DD-RSH-CAM run on anatase TiO2 (space group I41/amd), interstitial B finished: B–O nearest-neighbour bond length for charge +3 = 1.36 Å
DD-RSH-CAM run on WO3 (space group P21/c), B on W's site (remark: this charge state isn't settled) finished: B–O nearest-neighbour bond length for charge -3 = 1.34 Å, B displacement from the ideal lattice site, charge state -3 = 1.10 Å
DD-RSH-CAM run on alpha-Al2O3 (space group R-3c), interstitial B (remark: this charge state isn't settled) finished: B–O nearest-neighbour bond length for charge +3 = 1.37 Å, B–O nearest-neighbour bond length for charge +1 = 1.53 Å, B–O nearest-neighbour bond length for charge -3 = 1.49 Å
DD-RSH-CAM run on ferroelectric orthorhombic hafnium oxide, B atom occupying an O lattice site (BO), lattice site of multiplicity 4 and Wyckoff letter a, bonded to 3 Hf and 1 O, bond lengths averaging 2.21 Å finished: B–O nearest-neighbour bond length for charge +5 = 1.44 Å, B displacement from the ideal lattice site, charge state +5 = 1.66 Å, B–O nearest-neighbour bond length for charge +3 = 1.49 Å, B displacement from the ideal lattice site, charge state +3 = 1.27 Å, B–O nearest-neighbour bond length for charge +2 = 1.47 Å, B displacement from the ideal lattice site, charge state +2 = 1.34 Å
DD-RSH-CAM run on magnesium aluminate spinel (space group Fd-3m, #227), B atom occupying an O lattice site (BO) (remark: this charge state isn't settled) finished: B–O nearest-neighbour bond length for charge +5 = 1.36 Å, B displacement from the ideal lattice site, charge state +5 = 2.77 Å, B–O nearest-neighbour bond length for charge +3 = 1.39 Å, B displacement from the ideal lattice site, charge state +3 = 1.52 Å, B–O nearest-neighbour bond length for charge +2 = 1.52 Å, B displacement from the ideal lattice site, charge state +2 = 1.39 Å
DD-RSH-CAM run on YAG (YAG), B in an interstitial position (B_i) finished: B–O nearest-neighbour bond length for charge +3 = 1.45 Å, B–O nearest-neighbour bond length for charge +1 = 1.35 Å, B–O nearest-neighbour bond length for charge 0 = 1.39 Å, B–O nearest-neighbour bond length for charge -1 = 1.34 Å
DFT-r2SCAN run on α-quartz SiO2 (space group P3221), B on Si's site finished: B–O nearest-neighbour bond length for charge 0 = 1.41 Å, B displacement from the ideal lattice site, charge state 0 = 0.16 Å
DFT-HSE06 run on C-type yttrium oxide, B atom occupying an O lattice site (BO) finished: B–O nearest-neighbour bond length for charge +2 = 1.40 Å, B displacement from the ideal lattice site, charge state +2 = 2.33 Å, B–O nearest-neighbour bond length for charge 0 = 1.48 Å, B displacement from the ideal lattice site, charge state 0 = 1.67 Å, B–O nearest-neighbour bond length for charge -1 = 1.60 Å, B displacement from the ideal lattice site, charge state -1 = 1.66 Å